First-principles data

[HSE06 hybrid DFT] α-quartz SiO2 [P3221], vacancy of Si next to interstitial H, in its lowest form at each charge (remark: depends on the cell's size; not checked against measurements): pressure coefficient of the (+1/0) charge transition level with respect to the valence band edge = 95 meV/GPa, pressure coefficient of the (+1/0) transition level relative to the conduction band, as depth below the CBM = 10 meV/GPa
[DD-r2SCAN] rhombohedral perovskite lanthanum aluminate, interstitial H complexed with a Sr-on-La substitution, in its lowest form at each charge (remark: rough, as the host's stress is far from linear; depends on the cell's size; not checked against measurements): pressure coefficient of the (+1/0) charge transition level with respect to the valence band edge = -8 meV/GPa, pressure coefficient of the (+1/0) transition level relative to the conduction band, as depth below the CBM = 0 meV/GPa
[HSE06 hybrid DFT] cubic magnesium oxide [No. 225], N-on-O substitution complexed with a Li-on-Mg substitution, in its lowest form at each charge (remark: an unsure charge correction; not checked against measurements): pressure coefficient of the (+3/0) charge transition level with respect to the valence band edge = -27 meV/GPa, pressure coefficient of the (+3/0) transition level relative to the conduction band, as depth below the CBM = 91 meV/GPa